With HSE06, we obtain for β-quartz SiO2 (+4.5% uniaxial deformation along [1-100], cell otherwise fixed) a computed VBM–CBM gap of 7.05 eV. Experiment gives unstrained SiO2 (phase not stated) a band gap of 8.6 eV.